First-principles data

Ga4 In1 Li2 in C2/m / r²SCAN / electronic density of states near the Fermi level (within about 0.2 eV) 0.347 states/eV per atom
Ir2 Mo3 in P4/mmm / r²SCAN / electronic density of states near the Fermi level (within about 0.2 eV) 0.473 states/eV per atom
O2 Ta1 in Fmm2 / rVV10 / electronic density of states near the Fermi level (within about 0.2 eV) 0.633 states/eV per atom / average electron speed at the Fermi level 2.159 10⁵ m/s
Al1 Fe4 Si3 in P4/mmm, (100) in-plane biaxial strain of -2.4% / WC / electronic density of states near the Fermi level (within about 0.2 eV) 0.408 states/eV per atom